According to PET-OMAD-S (machine-learned potential), monoclinic In5P3As2 [No. 8] has a cell volume per atom of 26.5 Å^3/atom. According to PBE, In2GaAs3 [I-4m2] (on the lattice of In2GaP3) has a mean nearest-neighbor separation of 2.493 Å and an average As-site bond length (4 nearest neighbors) of 2.517 Å. According to PBE, B2 LiAu (+3% biaxial strain in the (111) plane, other dimensions held) has an electronic density of states near the Fermi level (within about 0.2 eV) of 0.233 states/eV per atom and a ⟨v_F⟩ of 11.12 10⁵ m/s. According to rev-vdW-DF2, trigonal Pt5SSe6Te3 [No. 156] (-1% biaxial strain in the (0001) plane) has a cell volume per atom of 21.4 Å^3/atom. At the PET-OMat-S+D3(BJ) (machine-learned potential) level, monoclinic W2Mo2SSe7 [No. 6] (+3% biaxial strain in the (001) plane) shows a strain-induced change in total energy of 23.29 meV atom⁻¹ and an average of the two in-plane principal stresses (tension taken as positive) of 6.130 GPa. At the LDA level, Sr2MoNbO6 [P4/mmm] (on the lattice of Sr2MoVO6) shows a mean nearest-neighbor separation of 2.074 Å and an average Nb-site bond length (6 nearest neighbors) of 1.923 Å. At the PBEsol level, rhombohedral NaBiTi2O6 [No. 146] shows an orientationally averaged effective hole mass (harmonic average) of 2.179 m₀. According to PBEsol, rhombohedral Ge4Si [No. 166] has a bulk modulus K of 73 GPa. At the PBEsol level, Cu2AuIn2 [P3m1] (+2% biaxial strain in the (10-10) plane) shows a c lattice constant of 5.386 Å, a density of 10.30 g/cm³, a mean nearest-neighbor separation of 2.615 Å, a shortest In–neighbor distance in the first coordination shell of 2.524 Å, a longest In–X distance (X = first-shell neighbor) of 3.010 Å and a strain along the (10-10) plane normal of -1.983 %. At the PBE level, Sr2LaRuO6 [R-3] (+3% biaxial strain in the (11-20) plane, other dimensions held) shows a total magnetic moment per atom of 0.30 μB per atom. At the PBEsol level, rhombohedral GaP [No. 166] (+1.5% biaxial strain in the (0001) plane, other dimensions held) shows a calculated bandgap of 0.80 eV. Experiment gives unstrained GaP (zincblende, F-43m) a band gap of 2.25 eV (indirect). According to PBE, Ga2AlN3 [P63mc] (remark: doubtful: it includes the strain energy of another functional's geometry) has a heat of formation of -0.76 eV atom⁻¹. At the MS2 level, monoclinic Ti5Nb2N7 [No. 12] (C2/m order with 33% unlike pairs) (remark: doubtful: it includes the strain energy of another functional's geometry) shows a relative energy taking the C2/m atomic ordering with 48% unlike-species pairs as zero of -1.097 meV atom⁻¹. At the PBEsol level, tetragonal GaBP2 [No. 115] (-1% biaxial strain in the (001) plane) shows a strain along the (001) plane normal of 0.634 %. At the PBE level, tetragonal LaCoAgSi2 [No. 119] shows a total magnetic moment per atom of 0.22 μB per atom. According to PBEsol, trigonal MgCd2ZnTe4 [No. 156] has an orientationally averaged effective hole mass (harmonic average) of 0.228 m₀, a polycrystalline shear modulus in the Voigt-Reuss-Hill approximation of 14.26 GPa, a VRH Young's modulus of 38.36 GPa, an elastic stiffness coefficient c11 of 60.63 GPa and an elastic stiffness coefficient c12 of 33.05 GPa.